| Compound | Case | Functional | Remark | Result |
|---|---|---|---|---|
| clean Co(0001) surface | Mo atom (in F5Mo; bonded to 5 F, and to Co of the surface) of reacted MoF6 (split into F5Mo (on Co) and F (on Co)), coverage 1.19 per nm² | PBEsol ΔSCF on r2SCAN+rVV10 geometries | its lab check passed, but had no case like this; its calibration, in a metal, may not carry over; other products may be lower; about the mean of a spin-split line; less sure for a transition metal in a compound | Mo 3d5/2 core-level binding energy relative to E_F (calibrated against one experimental peak) 229.85 eV |
| amorphous Si3N4 with 4.3 NH2 and 4.3 NH per nm² | reaction N-H* + Hf(MeCp)2Me2 → N-Hf(MeCp)2Me* + CH4 (Hf(MeCp)2Me2 = dimethylbis(methylcyclopentadienyl)hafnium) at a full inhibitor layer of acetylacetone (enol) (bound by Hacac + NH2* → C5H7O2* + NH3; 3.4 per nm²), less one molecule per cell,, 1.16 nm² cell, gas at 10 Pa | transition-state theory on r2SCAN+rVV10 | not checked against measurements; its edge-sharing tetrahedra may be unusually reactive; one patch of a glass that a learned potential made; the slab has a lower form; with estimated vibrations | Arrhenius activation energy of the reaction from the adsorbed state at 250 °C 2.45 eV; log10(ν / s⁻¹) of the reaction out of the adsorbed state at 250 °C 11.3; log10 of the forward rate constant from the adsorbed state (s⁻¹) at 250 °C -12.4; log10 of the reactive sticking coefficient at 250 °C -23.1 |